DFT results

crystal  symmetry  system  theory  remark  result
an isolated pair of neutral Ne and I atoms  -  lowest electronic state found, positive if the I end is positive  scalar-relativistic r²SCAN  -  permanent dipole moment (PDM) at R = 0.2 Å 3.75 D; permanent dipole moment (PDM) at R = 0.25 Å 2.79 D; permanent dipole moment (PDM) at R = 0.3 Å 3.13 D; permanent dipole moment (PDM) at R = 0.35 Å 1.52 D; permanent dipole moment (PDM) at R = 0.4 Å -1.50 D; permanent dipole moment (PDM) at R = 0.45 Å -0.96 D
an isolated pair of neutral Cr and Re atoms  -  lowest electronic state found, relative to the separate atoms  scalar-relativistic PBE0  not checked against measurements; lacks spin-orbit coupling, which matters here  two-body interaction energy at 1 Å separation 124.5 eV; two-body interaction energy at 1.1 Å separation 72.18 eV; two-body interaction energy at 1.2 Å separation 41.22 eV; two-body interaction energy at 1.3 Å separation 22.77 eV; two-body interaction energy at 1.4 Å separation 12.14 eV; two-body interaction energy at 1.5 Å separation 6.096 eV
tetragonal germanium(IV) oxide  -  Fᵢ diffusion, path: the lowest for long-range travel along one line, charge +1  DFT (r2SCAN)  a rival form or path lies close; it may have changed its form; not checked against measurements  hopping barrier for (001) biaxial strain of -2% 1.504 eV
methyl-terminated amorphous SiO₂ with residual OH (2.8 Si-CH₃ and 1.4 OH per nm²), a model of SiOCH  -  reaction O-H* + TiCl4 → O-TiCl3* + HCl, 1.45 nm² supercell, gas pressure 10 Pa  transition-state theory on optB88-vdW//r²SCAN+rVV10  not checked against measurements; one patch of a glass that a learned potential made; the slab may have a lower form  activation energy from the local Arrhenius slope for gaseous product desorption at 250 °C 0.32 eV; log10 of the desorption rate constant of the gaseous product in s⁻¹ at 250 °C 11.3
AgCl(100)  -  reaction Ag* + Cl* + CH4(g) → Ag(CH3)* + HCl(g) at a top Ag atom (originally bonded to 4 Cl), surface unit cell of 1.81 nm²  RPBE//r²SCAN+rVV10  not checked against measurements; includes a rearrangement of the surface; the whole slab distorted, so it may not be the real surface  energy of reaction for ligand uptake 1.57 eV
reaction Rh(acac)3* → Rh(acac)2* + acac* on Rh(111) precovered with 3.8 NH per nm²  -  1.57 nm² cell, acac: acetylacetonate  harmonic transition-state theory on r²SCAN+rVV10//rev-vdW-DF2  the same calculation in rev-vdW-DF2 missed its lab check on clean surfaces' barriers; the energy of spin polarization is rev-vdW-DF2's; only an estimate, as no saddle converged; the slab's lower magnetic state isn't used; may be too fast, as any rise to the separated fragments isn't counted  200 °C forward rate constant, log10(k/s⁻¹) -2.5; 300 °C forward rate constant, log10(k/s⁻¹) 0.3; 400 °C forward rate constant, log10(k/s⁻¹) 2.2
InGaZnO₄ (amorphous)  -  O atom (bonded to 1 In and 2 Ga; 1.70 Å from the defect) at interstitial H (charge +1; as a hydroxyl; nearest metals Ga at 2.5 Å, Zn at 2.5 Å, Zn at 2.7 Å, Ga at 2.8 Å and Ga at 3.0 Å)  DFT (r2SCAN)  not checked against measurements; a learned potential made the glass; includes a lasting rearrangement of the glass; without the cell's charged background, about 0.2 eV higher per unit of positive charge; with the core hole its sign may differ  initial-state chemical shift of the O 1s binding energy from its mean in the defect-free film 0.32 eV; defect-induced initial-state shift in the O 1s binding energy of the same atom 0.53 eV
bare Cu(111)  -  hexamethyldisilazane adsorbed, 0.88 nm² cell  RPBE//r²SCAN+rVV10  not checked against measurements; crowded by its periodic images  molecular ΔE_ads (negative for binding) 0.57 eV
diamond cubic Si  Fd-3m  interstitial Re, in its lowest form at each charge  hybrid DFT (HSE06)  -  isotropic elastic dipole in charge state +1 with the Fermi level at the VBM (positive for lattice expansion) 1.1 eV
coincidence interface of Cu(111) with Ta-terminated trigonal Ta2N(0001)  -  13:9 surface unit cells, twist angle 13.9°, in-plane strain in Ta₂N of -1.2% and -1.2%  DFT (PBEsol)  the same calculation in r2SCAN missed its lab check; an idealized interface  work of adhesion (W_adh) 4.19 J m-2
clean Ru(0001)  -  C atom (in CH3Al; bonded to 3 H and Al) of reacted AlMe3 (split into CH3Al (on Ru) and 2 × CH3 (on Ru)), areal coverage of 0.99 per square nanometer  r²SCAN on r²SCAN+rVV10 geometries  other products may be lower  ground-state partial charge on C from Bader analysis -0.78 e; Bader atomic charge q(C) in the core-hole final state, hole charge counted -1.36 e; extra electrons in the adsorbate's Bader volumes with the core hole relative to the ground state (overestimate of charge transfer) 0.82
F_O in amorphous In-Ga oxide (In:Ga = 2:1)  -  O site, pre-defect bonds 1.86/1.94 Å to Ga and 2.26 Å to In, E_F = E_C, vs. ½F₂ and ½O₂  HISS  a learned potential made the glass; not checked against measurements; one site in one model  E_form, charge state +1 -0.48 eV
Br_S in free-standing monolayer 1T-PtS₂  -  -  hybrid DFT (HSE06)  the spin is unsure; such sites, shapes and spins missed their lab check  net spin magnetic moment (q = -1) 2 μB
6-atom tantalum nucleus on the clean monoclinic HfO₂(1̄11) surface  -  -  r²SCAN+rVV10  this method missed its lab check; reactions weren't searched for, so a lower one may exist  energy difference E(surface bonds broken) − E(lowest intact form) 0.01 eV
2H-MoSe2 (P63/mmc) with Cl on 2.08% of the Se sites (6.7×10²⁰ cm⁻³)  -  bulk layered crystal, periodic array of neutral dopants, at the undoped r2SCAN+rVV10 lattice, no spin-orbit coupling  LAK on r²SCAN+rVV10 geometries  not checked against measurements  penetration of the Fermi level into the rigid conduction band of the undoped host filled with as many electrons 0.130 eV; Fermi-level DOS of the undoped crystal in the rigid-band approximation (RBA) at the same electron density n 8.2e+21 per eV per cm³
N₂/Mo(111)  -  -  rev-vdW-DF2  -  ΔZPVE on adsorption 0.01 eV; net Bader charge of the adsorbate -1.65 e; Δφ on adsorption at 1.2 nm² per adsorbate 0.01 eV; harmonic ν_max of the adsorbate 792 cm⁻¹
amorphous Al₂O₃ surface at a coverage of 7.2 F atoms per nm²  -  Si atom (bonded to 3 H and N) of intact adsorbed SiH3(NiPr2), areal coverage of 0.90 per square nanometer  HSE06 ΔSCF on r²SCAN+rVV10 geometries  its lab check passed, but had no case like this; one small patch, and a learned potential made the glass; the surface is metastable, as it has a lower form; a bond of the surface opens  Si 2p3/2 BE (vs. E_vac of the adsorbate-free surface, one-point calibration to experiment) 107.87 eV
titanium monosilicide  #62  isolated [001] wire in vacuum, 0.48 nm in diameter,, 6-atom Ti₃Si₃ repeat unit, axial transport at 300 K  RPBE on rescaled r²SCAN geometries  not checked against measurements; partly reconstructed from the ideal cut; functionals differ widely on its moments; very sensitive to the Fermi level  Sharvin conductance 1.15 G₀; ballistic conductance per unit area 0.493 ×10¹⁵ S/m²; per-area ballistic conductance ratio (G/A)/(G/A)_bulk 2.10; (σ/τ)/(σ/τ)_bulk at equal constant τ 2.36; G↑/(G↑ + G↓) in the ballistic limit (↑ = majority spin) 46 %
Hf-substituted InGaZnO₄ (R3m, 11.1% of the In sublattice, 1.4×10²¹ cm⁻³)  -  Ga and Zn on separate crystal planes, periodically arranged neutral dopants, cell fixed to the undoped r2SCAN one, site point group m, spin-orbit interaction omitted  LAK on r²SCAN geometries  the same calculation in HSE06 missed its lab check; another form is close in energy, and other methods may prefer it  rigid-band optical mass m*_opt along c of the undoped crystal at matched electron density 0.518 m_0; optical mass tensor component normal to c for undoped host bands rigidly filled to the same electron density 0.444 m_0
gallium(III) antimonide  #216  intrinsic stacking fault (ISF) on (111)  PBEsol on r²SCAN geometries  -  electron potential-energy step across the fault, towards the cation face -0.019 eV
gas-phase electron-impact dissociative ionization e + Ni(CO)(N₂) → Ni(CO)⁺ + N₂ + 2e  -  -  B2GP-PLYP-D3(BJ)//ωB97X-D3(BJ)  not checked against measurements  thermodynamic energy threshold E_thr at 0 K 9.96 eV
Pca2₁ HfO₂ with 12.5% Ti on the cation sites  -  zero stress, single Hf₂₈Ti₄O₆₄ SQS, single domain, axis 1 ∥ long axis, axis 3 ∥ P (fluorite reference)  r²SCAN+rVV10  functionals disagree widely  electronic (clamped-ion) part of the piezoelectric coefficient e33 0.65 C m⁻²; internal-strain contribution to the piezoelectric constant e33 -2.48 C m⁻²
BN  F-43m  Ta on B's site, neutral, 2 unpaired electrons  PBEsol (partly with r²SCAN force constants) + T-matrix  not checked against measurements; leaves out scattering by the defect's spin or reorientation; rough, as a distortion around the defect is nearly unstable; the force constants are rough  resonant frequency of phonon–defect scattering 1.3 THz
titanium disilicide  #70  N bound to the Si vacancy  DFT (r2SCAN)  not checked against measurements  base-10 logarithm of the number of vacancies per host atom needed to bind half of the nitrogen atoms at 100 °C -16.2; base-10 logarithm of the number of vacancies per host atom needed to bind half of the nitrogen atoms at 400 °C -9.3; base-10 logarithm of the number of vacancies per host atom needed to bind half of the nitrogen atoms at 800 °C -6.1
N occupying the oxygen site in amorphous 1:1:2 In-Ga-Zn oxide  -  avg. of 4 sites, 2 Ga + 1 Zn around the substituted O position  hybrid DFT (HSE06)  a learned potential made the glass; not checked against measurements, and a related check on crystals missed  energy of reaction of ½N₂ with the oxygen vacancy of charge 0 to give a filled site of charge -1 (Fermi level at the bottom of the conduction band, negative if energetically favourable) -0.09 eV
amorphous oxide of In and Ga in the atomic ratio 3:1  -  H atom (of a hydroxyl; nearest O at 0.967 and 2.02 Å; its O has In at 2.15 Å (which has 6 O), In at 2.27 Å (5 O)) at interstitial H (charge -1; as a hydroxyl; nearest metals In at 2.5 Å, In at 2.7 Å, In at 2.7 Å, In at 2.7 Å and In at 2.8 Å)  HSE06 on r²SCAN geometries  such values missed their lab check, which had only other elements; a learned potential made the glass; it may ionize in a larger cell; metals trap two of the electrons, and in HSE06 such forms are almost never as stable as charge +1  ²H quadrupolar coupling constant (C_Q) 0.294 MHz; quadrupolar asymmetry 0.07
I* on O-precovered, Co/Si-terminated CoSi(100) (7.7 O/nm²)  -  1.17 nm² surface supercell  optB88-vdW//rev-vdW-DF2  the same calculation in rev-vdW-DF2 missed its lab check on clean surfaces; the surface itself rearranges; the layer rearranges into a lower form than its reference; the layer has a lower arrangement that the search missed  E_ads (negative if bound) -2.56 eV; adsorption energy difference from the bare surface (positive if weaker) 0.12 eV
pseudomorphic Os film on Rh(100)  -  -  r²SCAN+rVV10  -  ε_∥ relative to fcc (100) at the same atomic volume (+ tensile, − compressive) -0.8 %
bare TiN(100)  -  C atom (bonded to 3 H and Si; one of 3 alike) of intact adsorbed SiMe3Cl, coverage 0.86 per nm²  r²SCAN on r²SCAN+rVV10 geometries  at best metastable, as a reacted form is lower  ground-state partial charge on C from Bader analysis -0.73 e; full span of initial-state C 1s XPS shifts within the set of like atoms (highest − lowest) 0.07 eV
gas-phase reaction MoO2Br2 + Si(NH2)3 → MoO2Br + SiBr(NH2)3  -  second reactant: a molecular model of a K centre, which is a threefold Si with an unpaired electron; surface modeled: silicon nitride  ωB97M-V//ωB97X-D3(BJ)  not checked against measurements; the pair has a much lower bound form, so the molecule may stay on the site instead  enthalpy change from reactants to products at 298 K -99.8 kJ/mol; Gibbs free energy of reaction at 100 °C and 1 bar -102.8 kJ/mol; Gibbs free energy of reaction at 200 °C and 1 bar -103.8 kJ/mol; Gibbs free energy of reaction at 300 °C and 1 bar -104.8 kJ/mol; Gibbs free energy of reaction at 400 °C and 1 bar -105.8 kJ/mol
the aqueous cleavage of the Si-P bond of SiH2(OH)-PH2 (a cluster model of phosphorus-doped silicon) by F⁻  -  3 further explicit waters, etchant at 1 mol/L, associative path  DLPNO-CCSD(T)/CBS//B3LYP-D4 plus ωB97M-V/SMD solvation  this method missed its lab check  overall free-energy barrier ΔG‡ (25 °C, largest climb from the reactants or any earlier minimum) 44.6 kJ/mol; common logarithm of the transition-state theory (TST) rate per bond per second in 1 molar etchant at 25 °C 5.0
Si-O bond breaking by acid hydrolysis (H₃O⁺, aqueous) in the Si(OH)₃-OSi(OH)₃ cluster model of SiO₂  -  4 additional explicit water molecules, 1 M etchant, associative pathway, not the lowest path found  r²SCAN-D4/SMD//B3LYP-D4  this method missed its lab check; probably too high, as the hydronium must stay beside the bond  overall free-energy barrier ΔG‡ (25 °C, largest climb from the reactants or any earlier minimum) 76.8 kJ/mol